The reaction Si-O + H2 → Si-H + H-O of one molecule with one Si-O bond in amorphous SiO2 (at one 1.65 Å bond picked for a low transition state, with the attacked Si bonded to 4 O, and the leaving O to 2 Si at an angle of 157° to the bond) was studied in rev-vdW-DF2 on r²SCAN+rVV10 geometries (remark: barely checked against measurements; a learned potential made the glass; probably about 0.2 eV too low, to judge by coupled cluster on molecules), where its energy of the activated complex relative to the free gas and the bare glass equals 1.98 eV and its transition-state energy above the molecule's lowest state beside the bond equals 1.89 eV.

Ge-Ge scission by OH⁻(aq) (Ge model cluster: GeF₃-GeH₃) (3 extra explicit H2O, [etchant] = 1 M, associative pathway) was studied in ωB97M-V/SMD//B3LYP-D4 (remark: this method missed its lab check; no saddle was found, so a constrained structure stands in for it), where its electronic energy ΔE of transition state 1 (hydrogen transfer and Ge–O bond formation) referenced to the free reactants equals -24.6 kJ/mol.

Within LC-ωPBE-D3(BJ)/SMD//B3LYP-D4, OH⁻-mediated Zr–O bond scission in the ZrO₂ model cluster Zr(OH)₂F-OZr(OH)₃ in water (explicit solvation by 3 extra waters, 1 molar etchant, hydrolytic mechanism) (remark: this method missed its lab check; includes the metal's uptake of water; the metal may hold too few waters; forms with a further bridge, which can be much lower, were left out) is found to have a Gibbs free energy of the reactant complex relative to the separated reactants at 25 °C of -99.3 kJ/mol, a free energy barrier to Zr–O bond breaking measured from the isolated reactants at 25 °C of -44.2 kJ/mol and a Gibbs free energy of the product complex relative to the separated reactants at 25 °C of -81.3 kJ/mol.

Within ωB97M-V without VV10//ωB97X-D3(BJ), gaseous YCl3(NHMe2) (name: trichloro(dimethylamine)yttrium) (remark: not checked against measurements) is found to have a mean static electronic polarizability ⟨α⟩ of 16.9 Å³.

The reaction aniline → C6H6N* + H* (by C-H scission) on bare Ta(110) surface (1.23 nm² periodic slab model) was studied in RPBE//r²SCAN+rVV10 (remark: not checked against measurements), where its ΔE, separated reactants → adsorbed products, annealed surface equals -2.00 eV.

One CO2 molecule in BPSG (Si₂₈B₆P₄O₇₅ model, Si:B:P = 14:3:2) (lowest-energy site in one cell, centered 2.8 Å from the nearest atom of the pristine glass, shortest contact C–O 2.82 Å) was studied in r²SCAN on r²SCAN+rVV10 geometries (remark: not checked against measurements; the glass is a bond-switching model), where its gas insertion energy E_ins (w.r.t. the free gas, negative for binding) equals -0.17 eV.

Within optB88-vdW//r²SCAN+rVV10, the reaction O-[C3H9Si]* + Ru(EtCp)2 → O-Ru(EtCp)* + [C3H9Si]EtCp (Ru(EtCp)2 = bis(ethylcyclopentadienyl)ruthenium) at a full inhibitor layer of (dimethylamino)trimethylsilane (bound by SiMe3(NMe2) + H* → SiC3H9* + C2H7N; 2.0 per nm²) on β-Si3N4(0001) with 6.0 OH and 6.0 NH per nm² (1.50 nm² cell) (remark: not checked against measurements; from a constrained structure, not a true saddle; the slab has a lower form) is found to have an apparent activation energy relative to the separated reactants of 4.38 eV and a transition-state energy relative to the adsorbed state of 5.23 eV.

Within PBE0-D3(BJ), the gas-phase reaction SiMe3(NHSiMe3) + NH3 → SiMe3(NH2) + SiMe3(NH2) is found to have a magnitude of the imaginary frequency at the transition state of 748 cm^-1, a N···H separation in the TS structure for the bond undergoing scission of 1.142 angstrom, a Si···N separation in the TS structure for the bond undergoing scission of 2.193 angstrom, an internuclear distance of the partially formed N-H bond in the activated complex of 1.472 angstrom and an internuclear distance of the partially formed Si-N bond in the activated complex of 1.911 angstrom.

Within PBEsol ΔSCF on r²SCAN+rVV10 geometries, a surface Zn atom (bonded to 3 O, and to O of the adsorbate; 1.6 Å below the adsorbate-free surface's top heavy atom) beside intact adsorbed EtOH on bare amorphous InGaZnO4 (coverage 0.86 per nm²) (remark: its lab check passed, but had no case like this; one small patch, and a learned potential made the glass; its calibration, in a metal, may not carry over) is found to have a Zn 2p3/2 core-level binding energy (CLBE, from the surface's pre-adsorption vacuum level, aligned to one measured peak) of 1027.34 eV.

Interstitial silicon (Siᵢ) in IrSi (iridium monosilicide) [Pnma, No. 62] was studied in r2SCAN (remark: not checked against measurements; the perfect crystal would probably distort at 0 K; the crystal distorts easily, so it may depend on the cell), where its ΔVm (b axis) equals 0.9 Å³, its attempt frequency for hops along the b axis (Vineyard theory) equals 2.1 THz and its magnitude of the imaginary frequency at the saddle point along b equals 3.9 THz.

Within PBEsol ΔSCF on r²SCAN+rVV10 geometries, a C atom (bonded to H, 2 C and Co, and to Ru of the surface) of intact adsorbed CoCp2 on Ru(0001) with a quarter monolayer of atomic oxygen adsorbed at hcp hollows in a (2×2) arrangement (adsorbed at an areal density of 0.99/nm²) (remark: not checked against measurements) is found to have a XPS chemical shift of C 1s vs. C bonded to 4 H in CH₄(g) (adsorbate-free surface work function added) of -0.52 eV.

Within HSE06 on r²SCAN geometries, Pt on Si's site at the 30° Shockley partial in Si (silicon) [Fd3̄m, No. 227] (Burgers vector 1/6⟨112⟩, line along ⟨110⟩, glide plane (111), core structure: glide set, with its core atoms paired along the line, one defect per 15.4 Å of line) (remark: the same calculation in r2SCAN missed its lab check) is found to have a binding energy to the dislocation (positive = attractive) at a Fermi level 0.16 eV above the VBM of 0.97 eV and a binding energy to the dislocation (positive = attractive) at a Fermi level 1.11 eV above the VBM of 1.41 eV.

Within PBE0-D3(BJ)/SMD//B3LYP-D4, HF₂⁻-mediated Ga–N bond scission in the GaN model cluster Ga(OH)₂(H₂O)-NHGa(OH)₂(H₂O) in water (3 additional explicit H₂O, etchant at 1 mol L⁻¹, path starting with binding of the new group at the metal center) (remark: this method missed its lab check; the change with temperature is unreliable; the metal has fewer neighbors than in many solids, so may react far more easily than its film; the metal may hold too few waters; ωB97M-V's barriers on metals are below measured ones; forms with a further bridge, which can be much lower, were left out) is found to have a log10 of the reaction rate per bond in 1/s from the Eyring equation at 80 °C with 1 M etchant of 4.5.

Within HSE06 on r²SCAN geometries, an O atom (bonded to 2 Ga and 1 Zn; 2.69 Å from the defect) at an O vacancy (charge +2; the missing O was bonded to 2 Ga and 2 Zn; nearest metals Ga at 2.5 Å, Zn at 2.6 Å, Zn at 3.0 Å, Ga at 3.1 Å and Zn at 3.1 Å) in amorphous gallium zinc oxide with an atomic Ga:Zn ratio of 1:1 (remark: such values missed their lab check; a learned potential made the glass) is found to have a ¹⁷O NMR quadrupolar coupling parameter C_Q of 6.24 MHz.

HNMe2 adsorbed on GaN(0001), with OH on three in four of the top Ga atoms and H2O on the rest (coverage 0.95 per nm², reacted: C2H8N (with H from the surface, unbound)) was studied in RPBE-D3//r²SCAN+rVV10 (remark: not checked against measurements; the slab has an unscreened polarization field; the surface is metastable, as it has a lower form; other products may be lower), where its E_ads for reactive adsorption from the gas phase (negative if exothermic) equals -1.13 eV.

the aqueous cleavage of the Si-Cl bond of Si(OSiH3)3-Cl (a cluster model of SiO2 with leftover Cl) by acid hydrolysis with H3O⁺ (3 extra explicit H2O, [etchant] = 1 M, associative pathway) was studied in ωB97M-V/SMD//B3LYP-D4 (remark: this method missed its lab check; the change with temperature is unreliable; probably too high, as the hydronium must stay beside the bond), where its Gibbs free energy barrier at 80 °C (largest rise from the reactants or any preceding minimum) equals 91.4 kJ/mol, its log10 of the reaction rate per bond in 1/s from the Eyring equation at 80 °C with 1 M etchant equals -0.7, its Gibbs free energy barrier at 160 °C (largest rise from the reactants or any preceding minimum) equals 109.7 kJ/mol and its log10 of the reaction rate per bond in 1/s from the Eyring equation at 160 °C with 1 M etchant equals -0.3.